Calculated properties

- reactant complex of the gas-phase oxidative addition RhCp + NH3 → RhH(NH2)Cp, triplet spin state: r2SCAN-D4//ωB97X-D3(BJ) (remark: not checked against measurements) enthalpy at 298 K relative to the separated reactants -119.3 kJ/mol
- AlN in the flat-layer P6_3/mmc-type hexagonal structure (planarity imposed), 16.7% of cation sites occupied by Gd, in-plane lattice fixed to that of wurtzite (0001) at +1% biaxial strain, one Al40Gd8N48 special quasirandom structure: DFT (r2SCAN) (remark: the same calculation in HSE06 missed its lab check; 4f levels left out) theoretical band gap (counting any defect levels) 2.39 eV
- C2/m β-Ga2O3 with 4.17% Ti-for-Ga substitution (1.6×10²¹ dopants per cm³), neutral dopants periodically arranged on Cs sites with 6-fold oxygen coordination, undoped lattice constants from r2SCAN, SOC omitted: LAK on r2SCAN geometries (remark: not checked against measurements; dopant states pin the Fermi level, so the carrier count is an estimate) mean energy of the second-lowest majority-spin Ti d level in the conduction band (above the valence band edge) 4.81 eV, bottom of the second-lowest majority-spin Ti d level in the conduction band (above the valence band edge) 4.63 eV, top of the second-lowest majority-spin Ti d level in the conduction band (above the valence band edge) 5.12 eV, filling of the second-lowest majority-spin Ti d level in the conduction band 0.0 %, share on Ti of the second-lowest majority-spin Ti d level in the conduction band 82 %
- vacancy-compensated Er-doped ZrO2 (monoclinic, P21/c) with 18.8% Er on cation sites and 4.69% vacancies on O sites, 0 GPa, Zr26Er6O61 quasirandom supercell, single configuration: hybrid DFT (HSE06) (remark: not checked against measurements) mean optical permittivity 4.29
- amorphous phase of In-Ga-Zn-O with 3:1:1 cation stoichiometry, In atom (bonded to 5 O; 2.92 Å from the defect) at interstitial H (charge -1; as H on metal; nearest metals In at 1.9 Å, In at 2.1 Å, In at 2.9 Å, In at 3.2 Å and In at 3.7 Å): LAK on r2SCAN geometries (remark: such values missed their lab check, which had only other elements; a learned potential made the glass; usually not the lowest form at this charge; includes a lasting rearrangement of the glass) quadrupole coupling C_Q of ¹¹⁵In 157 MHz
- bare RuAl(110), C atom (in C12H13Ru; bonded to 2 C and Ru, and to Ru of the surface) of reacted (benzene)(1,3-cyclohexadiene)ruthenium (split into C12H13Ru (on Al and Ru) and H (on Ru)), coverage 1.00 per nm²: PBEsol ΔSCF on r2SCAN+rVV10 geometries (remark: not checked against measurements; other products may be lower) core-level C 1s binding-energy shift (relative to C bonded to H, 2 C and Ru in gaseous Ru(C6H6)(chd), 1.42, 1.43 and 2.13 Å from its heavy neighbours, after adding the adsorbate-free surface's work function) -0.68 eV
- interstitial O at the coincidence interface of B20 CoSi(001) with Ru(0001), one solute atom per 0.96 nm², matched at 5:15 surface cells, rotated by 11.6°, Ru strained by 2.5% and -1.4%: DFT (r2SCAN) (remark: not checked against measurements; an idealized interface, with no sites tried inside the Ru; may not be fully relaxed; the host has moments that may be an artifact; the interface was relaxed in a higher electronic state; the conductor would break within itself first) free-surface segregation energy from an interstitial site in bulk CoSi (negative if bound) (solute on the CoSi fracture surface) -4.10 eV
- clean Si(001)-(2×1), reaction Ga (adatom) + Si (top layer) → Ga (top layer) + Si (adatom) (an adatom's exchange into the top layer), surface supercell of 2.36 nm²: r2SCAN+rVV10 (remark: a bare dimer is flat rather than buckled in some state) zero-point correction to the activation barrier -0.02 eV, zero-point correction to the reaction energy 0.00 eV